Si(100)-(2×1):F with one F per dimer Si atom, one impact of a neutral 15 eV Ar atom, perpendicular impact 0.1 Å from the middle of the biggest gap between the top atoms, trajectory 1.89 Å from Si 1.2 Å under the top and 0.15 Å from Si 2.5 Å under the top, substrate T = 0 K by PBEsol on r2SCAN geometries (remark: not checked against measurements; one trajectory, not a mean) -> net impact-induced energy change after slab relaxation, counting departed species at rest and taking the unimpacted slab plus free projectile as zero 4.91 eV
free monolayer of h-BN, one impact of a neutral 25 eV F atom, incident along the normal, on a line that passes 0.71 Å from B at the top and 0.73 Å from N at the top, slab at 0 K by r²SCAN (remark: not checked against measurements; one trajectory, not a mean) -> permanent energy change from the F impact (relaxed slab with the F and any ejected species at rest, vs. untouched slab and free projectile) -1.41 eV
Si-CH3-capped amorphous SiO2 with 4.1 groups per nm², one impact of a neutral 25 eV Xe atom, incident along the normal, on a line that passes 0.98 Å from H 1.2 Å above the top and 1.54 Å from H 1.4 Å above the top, slab at 0 K by r2SCAN+rVV10 on r2SCAN geometries (remark: not checked against measurements; a longer run might end differently; one trajectory, not a mean; a learned potential made the glass) -> permanent energy change from the Xe impact (relaxed slab with the Xe and any ejected species at rest, vs. untouched slab and free projectile) 1.40 eV
β-Si3N4(0001) surface with 6.0 OH/nm² and 6.0 NH/nm², one impact of a neutral 50 eV Ar atom, incident along the normal, on a line that passes 1.51 Å from H 1.1 Å above the top and 0.44 Å from H 0.5 Å above the top, slab at 0 K by RPBE on r2SCAN geometries (remark: not checked against measurements; a longer run might end differently; one trajectory, not a mean) -> net impact-induced energy change after slab relaxation, counting departed species at rest and taking the unimpacted slab plus free projectile as zero 3.96 eV
Si0.5Ge0.5(100)-(2×1), with one Cl on each dimer atom, one impact of a neutral 25 eV Kr atom, incident along the normal, aimed at a point 0.1 Å from the highest Si atom, on a line that passes 0.64 Å from Cl 1.9 Å above the top and 0.10 Å from Si at the top, slab at 0 K by PBEsol on r2SCAN geometries (remark: not checked against measurements; one trajectory, not a mean) -> net impact-induced energy change after slab relaxation, counting departed species at rest and taking the unimpacted slab plus free projectile as zero 4.49 eV
initially bare monoclinic HfO2(-111), after adding 10.7 HF per nm², one impact of a neutral 25 eV Ar atom, normal incidence, aimed 0.1 Å from the highest Hf atom, on a line passing 1.08 Å from an F 1.5 Å above the top and 1.79 Å from an F 0.9 Å above the top, slab at 0 K by r2SCAN+rVV10 on r2SCAN geometries (remark: not checked against measurements; a longer run might end differently; one trajectory, not a mean) -> net impact-induced energy change after slab relaxation, counting departed species at rest and taking the unimpacted slab plus free projectile as zero 2.74 eV
clean (100) surface of TiN, one impact of a neutral 50 eV Ar atom, incident at 30° from the normal, on a line that passes 0.06 Å from N at the top and 1.98 Å from Ti 0.2 Å below the top, slab at 0 K by RPBE on r2SCAN geometries (remark: not checked against measurements; one trajectory, not a mean) -> net impact-induced energy change after slab relaxation, counting departed species at rest and taking the unimpacted slab plus free projectile as zero 4.34 eV
bare W(100), one impact of a neutral 25 eV He atom, incident along the normal, on a line that passes 1.46 Å from W at the top and 1.59 Å from W at the top, slab at 0 K by RPBE on r2SCAN geometries (remark: not checked against measurements; one trajectory, not a mean; too near zero to tell its sign) -> net impact-induced energy change after slab relaxation, counting departed species at rest and taking the unimpacted slab plus free projectile as zero -0.09 eV